GGA-PBEsol run on HoNiBi in F-43m, (110) surface, 4.5 Å film finished: average nearest-neighbour interatomic distance = 2.547 Å, height difference between the highest and lowest nuclei in the film = 2.414 Å
r²SCAN run on (110) MoPt5Cu4 surface in #123, slab thickness = 3.9 Å finished: average nearest-neighbour interatomic distance = 2.581 Å, height difference between the highest and lowest nuclei in the film = 2.114 Å, shortest interatomic distance d_min = 2.544 Å
r²SCAN run on LaYInGa in P4mm, (110) surface, 7.8 Å film finished: average nearest-neighbour interatomic distance = 3.151 Å, height difference between the highest and lowest nuclei in the film = 5.814 Å, shortest interatomic distance d_min = 3.006 Å
r²SCAN run on (11-20) TiSiC2 surface in #156, slab thickness = 9.7 Å finished: average nearest-neighbour interatomic distance = 1.880 Å, height difference between the highest and lowest nuclei in the film = 8.407 Å, shortest interatomic distance d_min = 1.785 Å
GGA-PBEsol run on (10-10) ζ′-Au5Sn surface, slab thickness = 4.4 Å finished: average nearest-neighbour interatomic distance = 2.716 Å, height difference between the highest and lowest nuclei in the film = 3.325 Å, shortest interatomic distance d_min = 2.677 Å
GGA-PBEsol run on Fe5Co6Al, film, in (001) orientation,, around 12 Å thick, {110} surface in the parent cubic setting, substitutional Ni on the outermost Co sites finished: average nearest-neighbour interatomic distance = 2.400 Å, out-of-plane distance between the outermost atoms = 10.04 Å, nearest-neighbor distance between a substituted site and the rest of the film = 2.365 Å
r²SCAN run on (100) Nb3Al8 surface in #12, slab thickness = 13.8 Å finished: average nearest-neighbour interatomic distance = 2.698 Å, height difference between the highest and lowest nuclei in the film = 13.03 Å, shortest interatomic distance d_min = 2.651 Å
r²SCAN run on ScAu4 in I4/m, (001) surface, 4.0 Å film finished: average nearest-neighbour interatomic distance = 2.787 Å, height difference between the highest and lowest nuclei in the film = 2.078 Å, shortest interatomic distance d_min = 2.787 Å